DFT results

Compound	Symmetry	Functional	in-plane me* [m₀]	Density of states effective mass for electrons [m₀]	Nc at 300 K [cm^-3]	ΔE to next CB (same spin) [eV]	Hole effective mass [m₀]	Hole effective mass parallel to the layers [m₀]
MnSe3Ti	P2_1/m, monoclinic	r²SCAN+rVV10	1.1	2.0	6.8e+19	0.03	1.5	1.6